DFT-PBEsol gives Pd6MnSb in P4/mmm a plasma frequency per spin channel of 2.3 eV, a DOS at EF per spin channel of 0.30 per eV per atom, an electron-phonon coupling strength for carriers of either spin of 0.27 and a transport e-ph coupling strength for each spin direction of 0.27.
DFT-r2SCAN gives Ga3Zr5O in P63/mcm an ωp of 2.4 eV, an rms electron speed at EF of 0.25 ×10⁶ m/s, a N(EF) for both spins of 0.62 per eV per atom, a λep of 0.83, a transport electron-phonon coupling constant of 0.83 and a phonon energy at which the cumulative transport electron-phonon coupling reaches half its total of 12 meV.
PBEsol with spin–orbit coupling predicts that Ta3C2 in R-3m has an ωp of 5.0 eV, an rms electron speed at EF of 0.68 ×10⁶ m/s, a N(EF) for both spins of 0.26 per eV per atom, a λep of 0.35, a transport electron-phonon coupling constant of 0.36 and a phonon energy at which the cumulative transport electron-phonon coupling reaches half its total of 21 meV.
DFT-r2SCAN gives Y4TeS3 in P63/mmc an ωp of 2.6 eV, an rms electron speed at EF of 0.43 ×10⁶ m/s, a N(EF) for both spins of 0.32 per eV per atom, a λep of 0.32, a transport electron-phonon coupling constant of 0.36 and a phonon energy at which the cumulative transport electron-phonon coupling reaches half its total of 15 meV.
DFT-r2SCAN predicts that SnPtLa in P-62m has an ωp of 2.1 eV, an rms electron speed at EF of 0.39 ×10⁶ m/s, a N(EF) for both spins of 0.25 per eV per atom, a λep of 0.18, a transport electron-phonon coupling constant of 0.20 and a phonon energy at which the cumulative transport electron-phonon coupling reaches half its total of 9.2 meV.
PBEsol with spin–orbit coupling predicts that ThPtGa in P-62m has an ωp of 2.6 eV, an rms electron speed at EF of 0.39 ×10⁶ m/s, a N(EF) for both spins of 0.36 per eV per atom, a λep of 0.25, a transport electron-phonon coupling constant of 0.26 and a phonon energy at which the cumulative transport electron-phonon coupling reaches half its total of 11 meV.
DFT-r2SCAN gives Ga2Au2Sr in P4/nmm an ωp of 5.2 eV, an rms electron speed at EF of 0.75 ×10⁶ m/s, a N(EF) for both spins of 0.40 per eV per atom, a λep of 0.66, a transport electron-phonon coupling constant of 0.67 and a phonon energy at which the cumulative transport electron-phonon coupling reaches half its total of 6.1 meV.
DFT-r2SCAN gives Ni2SmAs2 in P4/nmm an ωp of 4.0 eV, an rms electron speed at EF of 0.55 ×10⁶ m/s, a N(EF) for both spins of 0.33 per eV per atom, a λep of 0.48, a transport electron-phonon coupling constant of 0.47 and a phonon energy at which the cumulative transport electron-phonon coupling reaches half its total of 10 meV.
DFT-r2SCAN predicts that PtCaSi3 in I4mm has an ωp (E ∥ a) of 5.1 eV and a plasma energy along the c axis of 4.3 eV.
DFT-r2SCAN gives GaNiCa2 in R3m an ωp of 4.5 eV, an rms electron speed at EF of 0.51 ×10⁶ m/s, a N(EF) for both spins of 0.82 per eV per atom, a λep of 0.57, a transport electron-phonon coupling constant of 0.52 and a phonon energy at which the cumulative transport electron-phonon coupling reaches half its total of 11 meV.
PBEsol with spin–orbit coupling predicts that ZrTe4 in P4/mcc has an ωp (E ∥ a) of 2.0 eV and a plasma energy along the c axis of 2.7 eV.
DFT-r2SCAN predicts that Cu2Y2Te in P-6m2 has an ωp (E ∥ a) of 3.9 eV and a plasma energy along the c axis of 1.4 eV.